Computed values

- In<sub>4</sub>SbSe<sub>3</sub> (I4/mmm), (1 0 0) slab, 5.9 Å thick film: r2SCAN meta-GGA average distance from each atom to its closest neighbor 2.828 Å, slab thickness between the outermost nuclei 4.149 Å, minimum atomic pair distance r<sub>min</sub> 2.792 Å
- LaPtAuAl<sub>2</sub> (P4/nmm): PET-OMAD-S (machine-learned potential) single-crystal elastic constant C44 34.22 GPa, Poisson's ratio (Voigt–Reuss–Hill average) 0.416, longitudinal sound velocity v<sub>l</sub> (polycrystalline) 3.609 km/s, speed of sound (shear waves, polycrystal) 1.371 km/s, θ<sub>D</sub>^el 171.4 K
- Ga2SeS (Pm), sheet, 2 layers: rVV10 E<sub>vac</sub> − E<sub>VBM</sub> 5.79 eV
- HfNb<sub>2</sub>Ge (Cmcm), (0 0 1) slab, 8.1 Å thick film: r2SCAN+SOC electron work function 4.18 eV
- La<sub>2</sub>Ir<sub>2</sub>ZnPd (C2/m): r2SCAN+SOC DOS near E<sub>F</sub> (about ±0.4 eV) 0.481 states/eV per atom, enthalpy of mixing ΔH<sub>mix</sub> from the Imma end members LaIrPd and LaIrZn -60.48 meV per atom
- InSb<sub>2</sub>S<sub>4</sub>F, ultrathin sheet: DFT (PBEsol) E<sub>vac</sub> − E<sub>VBM</sub> 5.95 eV
- Fe<sub>3</sub>Co<sub>2</sub>Pt<sub>4</sub>Ni (Pmm2): EAM (force field) compression modulus 196 GPa
- Hf2FePtSb2 (I-42d): r2SCAN meta-GGA (remark: doubtful) CBM effective mass 2.52 mₑ
- Y2SnS (I41/amd): r2SCAN meta-GGA theoretical band gap E<sub>g</sub> 0.00 eV
- Ca<sub>3</sub>Cu<sub>2</sub>Mn<sub>2</sub>Sb<sub>4</sub> (P-3m1), neutral point defect V<sub>Sb</sub> (3-fold site), 33 atoms per supercell: HSE06 hybrid DFT DOS near E<sub>F</sub> (about ±0.4 eV) 0.206 states/eV per atom, spin polarization ratio near the Fermi energy -0.63 %, net spin magnetisation per cell 0.127 Bohr magnetons, max. atomic spin moment m<sub>s</sub> 4.381 Bohr magnetons
- Mo<sub>2</sub>Sb<sub>3</sub> (C2/m): r2SCAN meta-GGA DOS near E<sub>F</sub> (about ±0.2 eV) 0.392 states/eV per atom
- triclinic CuWO4 (P-1), Y substituting for W, 1 in 4: r2SCAN meta-GGA (remark: not the ground state) lattice parameter a 4.699 Å, length of lattice vector b 4.996 Å, c 5.861 Å, average distance from the dopant site to its 6 nearest neighbors 2.257 Å, atomic volume change ΔΩ/Ω<sub>0</sub> 1.690 %
- ScTaFe<sub>4</sub> (F-43m), point defect Hf<sub>Ta</sub>, 1 out of 4: DFT (PBEsol) (remark: doubtful) net spin magnetisation per cell 23.09 Bohr magnetons
- WC-type WN, point defect As<sub>W</sub>, 1 out of 18: HSE06 hybrid DFT (remark: doubtful: this method may have relaxed the cell to another structure than the given one) DOS near E<sub>F</sub> (about ±0.4 eV) 0.323 states/eV per atom
- IrCoSi (P4/nmm): r2SCAN meta-GGA (remark: doubtful: a missing or small moment may come from starting with too little spin, or none) DOS near E<sub>F</sub> (about ±0.4 eV) 1.002 states/eV per atom
- NaO2Cl (C2/c), (100) surface, 11.6 Å film: HSE12 theoretical band gap E<sub>g</sub> 5.20 eV
- Co<sub>2</sub>Ga<sub>2</sub>Sn (P-3m1), (0001) slab, 9.7 Å thick film: HSE06 hybrid DFT DOS near E<sub>F</sub> (about ±0.2 eV) 0.516 states/eV per atom
- LuCrO4 (I41/amd), neutral Cr vacancy, 36-atom cell: DFT (PBEsol) DOS near E<sub>F</sub> (about ±0.4 eV) 0.383 states/eV per atom, net spin magnetisation per cell 0.018 Bohr magnetons, max. atomic spin moment m<sub>s</sub> 0.182 Bohr magnetons
- BaNb<sub>2</sub>O<sub>6</sub> (C2/m), neutral point defect Cu<sub>i</sub>, vs. pure elements, 27 atoms/cell: AM05 (remark: doubtful: it includes the strain energy of another functional's geometry) formation energy E<sub>f</sub> 2.66 eV
- BaCrP<sub>2</sub>O<sub>7</sub> (P-1), point defect Ga<sub>Cr</sub>, 1 out of 4: DFT (PBEsol) (remark: doubtful: the cell isn't fully relaxed) net spin magnetisation per cell 11 Bohr magnetons, max. atomic spin moment m<sub>s</sub> 3.220 Bohr magnetons
- Na<sub>5</sub>Cl<sub>4</sub>Br (C2/m), (0 1 0) slab, 8.0 Å thick film: TASK E<sub>vac</sub> − E<sub>VBM</sub> 6.54 eV
- TlNiGaF6 (P312), (11-20) surface, 7.8 Å film: DFT (PBEsol) E<sub>vac</sub> − E<sub>VBM</sub> 6.18 eV
- Ag<sub>2</sub>SiSTe<sub>2</sub> (Cmc2<sub>1</sub>): PET-MAD-S 1.6 (machine-learned potential) compression modulus 43 GPa
- Sn<sub>4</sub>SeS<sub>4</sub> (I4/m): HSE06 hybrid DFT (remark: doubtful: it includes the strain energy of another functional's geometry) enthalpy of mixing ΔH<sub>mix</sub> from the I4/m end members Sn<sub>4</sub>S<sub>5</sub> and Sn<sub>4</sub>Se<sub>5</sub> -2.656 meV per atom
- InGaSe<sub>3</sub> (P2<sub>1</sub>/m), ultrathin sheet, 2 layers thick: HSE12 theoretical E<sub>g</sub>^dir 2.230 eV
- HfTaSi<sub>2</sub>C<sub>4</sub> (P3m1), (11-20) slab, 4.9 Å thick film: r2SCAN meta-GGA DOS near E<sub>F</sub> (about ±0.2 eV) 0.149 states/eV per atom
- Cd<sub>2</sub>HgS<sub>3</sub> (P1): DD-RSH-CAM theoretical maximum gap around the Fermi energy 1.910 eV, theoretical highest occupied to lowest unoccupied eigenvalue gap 1.910 eV
- Ti<sub>4</sub>CrN<sub>5</sub> (R-3m), point defect O<sub>N</sub> (site 3 of 3), 6.67% O substitution: r2SCAN meta-GGA DOS near E<sub>F</sub> (about ±0.4 eV) 0.380 states/eV per atom, spin polarization ratio near the Fermi energy -8.46 %, net spin magnetisation per cell 6.733 Bohr magnetons, max. atomic spin moment m<sub>s</sub> 2.408 Bohr magnetons
- Cr<sub>2</sub>Nb<sub>2</sub>C<sub>3</sub>Si (P3m1): PET-OMat-S (machine-learned potential) single-crystal elastic constant C44 137.1 GPa, Poisson's ratio (Voigt–Reuss–Hill average) 0.274
- Ba<sub>2</sub>NiCu (R3m), (11-20) slab, 4.3 Å thick film: DFT (PBEsol) E<sub>surf</sub> 0.58 J/m^2
- ScTlGeCl<sub>6</sub> (P312), (11-20) slab, 10.0 Å thick film: HSE06 hybrid DFT theoretical E<sub>g</sub>^dir 4.385 eV
- PdAu<sub>6</sub>Sn (P-6m2), point defect Pb<sub>Sn</sub>, 1 out of 6: r2SCAN-L (remark: doubtful: it includes the strain energy of another functional's geometry) energy of substitution 0.25 eV